crystal; space group; system; functional; remark; result
clean Rh(111); -; "surface Rh atom (bonded to H and 9 Rh; level with the adsorbate-free surface's top heavy atom; one of 2 alike) beside the adsorbed product of the step NH3 → NH2* + H* (NH3 dissociates at a bond to H), θ = 1.01 nm⁻²"; PBEsol ΔSCF on r2SCAN+rVV10 geometries; the product may have lower forms; "BE(Rh 3d5/2) relative to the Fermi edge with single-line experimental calibration 306.76 eV; Rh 3d5/2 BE shift from the substrate signal -0.46 eV"
ZnF2(110); -; reaction Zn* + F* + Hacnac(g) → Zn(acnac)* + HF(g) (acnac = 4-iminopent-2-en-2-olate) at a top Zn atom (originally bonded to 5 F), 1.65 nm² cell; RPBE//r2SCAN+rVV10; not checked against measurements; ΔE of ligand uptake 0.40 eV
OH-terminated amorphous HfO2 (6.7 OH nm⁻²); -; C atom (bonded to 3 H and C) of intact adsorbed HNEtMe, θ = 0.84 nm⁻²; HSE06 ΔSCF on r2SCAN+rVV10 geometries; "its lab check passed, but had no case like this; one small patch, and a learned potential made the glass"; BE(C 1s) relative to E_vac of the surface prior to adsorption (single-line experimental calibration) 289.75 eV
free-standing (001) slab of antipolar orthorhombic (Pbca) Hf0.5Zr0.5O2 with 6 cation layers; -; indexed on a 10.0 × 5.2 × 5.1 Å cell, Hf and Zr in alternate planes, bare, doped with 1 Ti for Hf per 53 Å² cell, dopants in the outermost cation layer; one-shot HSE06 on r2SCAN+rVV10 orbitals and geometries; not checked against measurements; energy to dissolve rutile TiO2 in the host and precipitate monoclinic HfO2 -0.581 eV per Ti
In2O3(111) (bixbyite, hydroxylated, 3.4 bridging OH/nm²); -; gain peak (mostly the O-H stretch of hydrogen-bonded OH bonded to three In) in the infrared difference spectrum (after less before, reacting groups only, field normal to the surface, 20 cm-1 line width) of the step O-H* + HfCl4 → O-HfCl3* + HCl, 1.8 nm² surface cell; r2SCAN+rVV10; "not checked against measurements; the product may have lower forms"; IR intensity increase ΔI per cell, as one line of the same peak height 140 km/mol
hydroxylated (-111) face of monoclinic-phase ZrO2 bearing 4.5 bridging OH groups per square nanometer; -; "C atom (in C11H19O2; bonded to 4 C; one of 2 alike) of reacted 2,2,6,6-tetramethyl-3,5-heptanedione (enol) (split into C11H19O2 (on Zr) and H (on O)), θ = 0.56 nm⁻²"; r2SCAN+rVV10; other products may be lower; "min. C-C bond distance 1.53 Å; length of the longest carbon–carbon bond 1.54 Å; height z (z = 0 at the top heavy atom of the adsorbate-free surface) 2.9 Å"
reaction In(OH)2(H2O)-OIn(OH)2(H2O) + CH3COOH (aq, In-O cleavage, In2O3 cluster model); -; plus 3 explicit H2O, etchant conc. 1 M, route beginning with attachment of the incoming group to the metal; ωB97M-V/SMD//B3LYP-D4; "this method missed its lab check; includes the metal's uptake of water; the metal may hold too few waters; forms with a further bridge, which can be much lower, were left out"; relative Gibbs energy of the post-reaction complex (25 °C, separated reactants as zero) -63.8 kJ mol⁻¹
NH2N* → NH2* + N* on Pt(111); -; -; harmonic transition-state theory on optB88-vdW//rev-vdW-DF2; the same calculation in rev-vdW-DF2 missed its lab check on barriers; "log10 of the forward rate constant in s⁻¹ at 200 °C 2.7; log10 of the forward rate constant in s⁻¹ at 300 °C 4.5; log10 of the forward rate constant in s⁻¹ at 400 °C 5.8; log10 of the reverse reaction rate per site in s⁻¹ at unit coverages and 300 °C 0.6"
cyclo[CH2CHCHCHCHCH] adsorbed on Ru(0001) precovered with 3.9 CO per nm²; -; supercell area of 1.02 nm²; rev-vdW-DF2; -; "shortest C–Ru bond length between adsorbate and surface 2.16 Å; longest C–C bond in the adsorbed species 1.51 Å"
alpha-Al2O3; R-3c; C on Al's site next to Ca on Al's site, charge -3, C1 symmetry, local vibrational mode: the only one found about its light atoms; HSE06 at r2SCAN's lattice; its lab check passed, but had no case like this; mode frequency (harmonic) 1108 cm⁻¹
dissociation step *Ti(CH3)Cl3 → *TiCl3 + *CH3 on the (0001) facet of Ti5Si3 terminated by both Si and Ti; -; -; optB88-vdW//rev-vdW-DF2; "the same calculation in rev-vdW-DF2 missed its lab check; the program warned about an electronic state; a stray imaginary mode, so a lower structure may lie near; it probably has a faster way to split"; intrinsic activation energy of the surface step, from the adsorbed reactant 0.24 eV
Si (silicon); -; complex formed by a sulfur substitutional and a platinum substitutional, charge -1, spin 1/2, about Cs symmetry, nucleus: S with 2 Si at 2.20 Å and 1 Pt at 2.40 Å, part of the defect, 2.4 Å from the atom with the most spin; HSE; "this charge is never the stable one; the isotropic part lacks core polarization"; "sulfur-33 hyperfine interaction principal value closest to zero -8.34 MHz; intermediate-magnitude principal value of the ³³S hyperfine tensor -9.50 MHz; largest-magnitude principal component of A(³³S) -12.5 MHz"
clean Ir(111); -; "W atom (in F5W; bonded to 5 F, and to Ir of the surface) of the adsorbed product of the step WF6 → WF5* + F*, θ = 0.98 nm⁻²"; r2SCAN on r2SCAN+rVV10 geometries; the product may have lower forms; "ground-state QTAIM charge of W 2.87 e; QTAIM charge of W in the presence of the core hole, including the hole's charge 2.48 e; adsorbate Bader electron gain in the core-hole state (overstates charge transfer) 1.19"
nitrided SiO2 on the polar faces of 4H-SiC; -; "N atom (bonded to 3 Si at 1.72 to 1.73 Å; 4.5 Å from the defect's centre; 1.0 Å into the amorphous SiO2 from the interface at the Si face (0001) of 4H-SiC) at an O vacancy (charge 0; 3.9 Å into the amorphous SiO2 from the interface at the Si face (0001) of 4H-SiC) in a stack"; r2SCAN ΔSCF on HSE06 geometries; "atoms' shifts narrowly missed their lab check; one small model of the interface"; N 1s binding energy shift with respect to the same atom without the defect -0.03 eV
ligand-exchange pathway from Co(CH2CHCH2)(CO)3 + Al(C2H5)3 to Co(C2H5)(CO)3 + Al(CH2CHCH2)(C2H5)2 in the gas phase; -; -; PW6B95-D3(BJ)//ωB97X-D3(BJ); not checked against measurements; enthalpy change of the reaction at 298 K 59.5 kJ mol⁻¹
Pca2₁ ZrO2 with 3.12% Al on cation sites and 1.56% H on anion sites; -; fully relaxed, single Zr31AlO63H SQS; r²SCAN; -; "mean static dielectric constant at fixed strain 25.8; static relative permittivity εr along the long axis a at constant strain 21.5; static dielectric constant along b at fixed strain 27.9; polar-axis (c) static dielectric constant, strain-clamped 28.0"
clean La2O3(0001) (hexagonal polymorph); -; etch step Cl2(g) → Cl (on 1 La) + Cl (on 2 La and 1 O) (Cl2 breaking its Cl-Cl bond), cell area 1.20 nm²; HSE06-D3(BJ)//r2SCAN+rVV10; -; "theoretical HOMO–LUMO gap of the thin slab before the step, including surface states 5.38 eV; HOMO level of the slab before the etch step (E_vac = 0) -6.45 eV; vacuum-referenced lowest unoccupied eigenvalue of the slab prior to the step -1.07 eV"
H_i close to the Ge(001)–Al2O3 boundary; -; 0.3 Å into the Ge from interface 2, the lower (001) face of Ge against Al2O3, bonded to 1 O at charge +1, bonded to 1 O at charge -1, Fermi level at the VBM of Ge, against H2 molecules; HSE; "one site in one model; its rebonding leaves an atom further out short of a bond; not checked against measurements"; E^f (q = 0) 1.71 eV
amorphous HfAl2O5; -; reaction Hf-O + NH3 → Hf-NH2 + H-O of one molecule with one Hf-O bond, at one 2.12 Å bond picked as typical, with the attacked Hf bonded to 6 O, and the leaving O to 2 Al and 1 Hf at angles of 117° and 132° to the bond; r2SCAN+rVV10; "a learned potential made the glass; other bonds change too; the attacked bond doesn't fully break"; "ZPE correction to the barrier measured from the separated reactants (free gas and empty glass) 0.11 eV; ZPVE contribution to the reaction energy ΔEr (w.r.t. the gas-phase reactant and guest-free glass) 0.13 eV"
gas-phase conversion of WO(CH3O)F3 to WO(CH3O)2F2 via protonolysis by CH3OH with release of HF; -; -; PBE0-D3(BJ)//ωB97X-D3(BJ); the same calculation in ωB97M-V missed its lab check on transition metals' reaction enthalpies; enthalpy change of the reaction at 298 K 9.5 kJ mol⁻¹
ligand-exchange pathway from PtHCl(CO)2 + SiH4 to PtH2(CO)2 + SiH3Cl in the gas phase; -; -; ωB97M-V//ωB97X-D3(BJ); -; "Eckart transmission coefficient for the highest-energy transition state at 100 °C 1; Eckart transmission coefficient for the highest-energy transition state at 200 °C 1; Eckart transmission coefficient for the highest-energy transition state at 300 °C 1; Eckart transmission coefficient for the highest-energy transition state at 400 °C 1"
ZnO (zinc(II) oxide); -; complex formed by sulfur incorporated on the oxygen sublattice and copper incorporated on the zinc sublattice, charge 0, spin 1/2, about Cs symmetry, nucleus: Cu with 3 O at 1.91 to 2.12 Å and 1 S at 2.22 Å, part of the defect and with the most spin; r2SCAN on HSE06 geometries; "transition-metal guests' couplings missed their lab check; the orbital term is left out, and may be large"; dipolar ⁶³Cu hyperfine coupling A_dip (A∥ = A_iso + 2A_dip) -206 MHz
reaction Al(C2H5)(EtCp)* → Al(C2H5)* + (EtCp)* on Al-terminated NiAl(100); -; -; harmonic transition-state theory on r2SCAN+rVV10//rev-vdW-DF2; "the same calculation in rev-vdW-DF2 missed its lab check on barriers; an adsorbate's ring lies on the surface, and has nearly left its metal; no saddle, as the path falls straight to the products"; "log10 of the forward rate constant in s⁻¹ at 200 °C 13.0; log10 of the forward rate constant in s⁻¹ at 300 °C 13.1; log10 of the forward rate constant in s⁻¹ at 400 °C 13.1"
amorphous indium gallium oxide with an atomic In:Ga ratio of 1:1; -; In atom (bonded to 5 O at 2.06 to 2.20 Å), undefected host, quenched structure no. 7; LAK on r2SCAN geometries; "such values missed their lab check, which had only other elements; a learned potential made the glass"; ¹¹⁵In quadrupolar coupling constant C_Q 249 MHz
rutile GeO2; P42/mnm; Ca migration by the interstitial mechanism, path: the lowest for long-range travel along one line, charge +2; GGA-PBEsol; "a rival form or path lies close; not checked against measurements"; "lowest principal value of the elastic dipole difference, saddle point minus orientation-averaged ground state (positive = expansive) -18.3 eV; intermediate principal component of the activation elastic dipole, saddle point minus orientation-averaged ground state (positive if it expands the crystal) 0.7 eV; maximum eigenvalue of the elastic dipole difference P_saddle − ⟨Pgs⟩, with ⟨ ⟩ the average over orientations (positive = expansive) 11.2 eV"
h-BN; P63/mmc; N on B's site next to a vacancy of B, at the measured lattice, charge +1, spin 1, about C2v symmetry, nucleus: N with 3 B at 1.42 to 1.44 Å, 2.91 Å from the atom with the most spin, mean of 2 alike; HSE; -; PAW-sphere p spin population of the atom 0.018 electrons
reaction Ir(cyclo[CCH2CH2CHCHCH2CH2CH])(EtCp)* → Ir(EtCp)* + cyclo[CCH2CH2CHCHCH2CH2CH]* on Si-terminated IrSi(011) (axes b < a < c); -; -; harmonic transition-state theory on r2SCAN+rVV10//rev-vdW-DF2; "the same calculation in rev-vdW-DF2 missed its lab check on barriers; the barrier may be far too high, as the path may not begin at the reactant's lowest pose"; "log10 of the forward rate constant in s⁻¹ at 200 °C -1.6; log10 of the forward rate constant in s⁻¹ at 300 °C 1.0; log10 of the forward rate constant in s⁻¹ at 400 °C 2.9; log10 of the reverse reaction rate per site in s⁻¹ at unit coverages and 300 °C -9.3"
amorphous Ga2O3; -; "O atom (bonded to 3 Ga; 3.93 Å from the defect) at an O vacancy (charge 0; the missing O was bonded to 3 Ga; nearest metals Ga at 1.4 Å, Ga at 1.6 Å, Ga at 2.3 Å, Ga at 3.1 Å and Ga at 3.6 Å)"; LAK on r2SCAN geometries; "such values missed their lab check; a learned potential made the glass"; C_Q(¹⁷O) 5.01 MHz
OH⁻ attack on an In(OH)2(H2O)-AsH2 cluster representing InAs with In–As bond rupture in aqueous medium; -; 1 additional explicit water molecule(s), etchant 1 mol/L, hydrolysis pathway; ωB97M-V/SMD//B3LYP-D4; "this method missed its lab check; the metal has fewer neighbors than in many solids, so may react far more easily than its film; the metal may hold too few waters; with so few waters the barrier may be far off; ωB97M-V's barriers on metals are below measured ones"; "Gibbs free energy barrier at 25 °C (largest rise from the reactants or any preceding minimum) 107.4 kJ mol⁻¹; log10(k_Eyring/s⁻¹) per bond at 25 °C with 1 mol/L etchant -6.0"
pre-reaction complex of the gas-phase ligand exchange BBr3 + Al(C2H5)3 → BBr2CH2CH3 + Al(C2H5)2Br; -; spin multiplicity 1; ωB97X-D3(BJ); -; "B-Br bond length (bond that breaks during the reaction) 2.01 Å; boron-bromine bond order from Mayer analysis for the bond that the reaction breaks 1.13; Al-C bond length (bond that breaks during the reaction) 2.09 Å; aluminum-carbon bond order from Mayer analysis for the bond that the reaction breaks 0.53; boron–carbon distance for the bond that the reaction forms 1.65 Å; MBO(B–C) for the bond formed during the reaction 0.87"
reaction Al(CH3CH(CH2)CH3)2(iPr-amd)* → Al(CH3CH(CH2)CH3)(iPr-amd)* + CH3CH(CH2)CH3* on Al/Cu-terminated θ-CuAl2(101); -; iPr-amd: N,N'-diisopropylacetamidinate; optB88-vdW//rev-vdW-DF2; this method puts whole depositions too far uphill; reaction energy E_rxn, non-interacting separate adsorbates -0.52 eV
substitutional Mg on Ni sites at the (011) twin boundary of MnP-type NiSi; -; 0.66 nm² per solute atom; r²SCAN; not checked against measurements; "Rice-Wang strengthening energy per solute atom (positive = strengthening, negative = embrittling), solute left at its as-cleaved site -1.39 eV; change in work of separation per unit area (solute left in its as-cleaved position) -0.34 J/m2; surface segregation energy from a substitutional site in bulk NiSi, solute left at its as-cleaved site (negative if bound) -2.23 eV"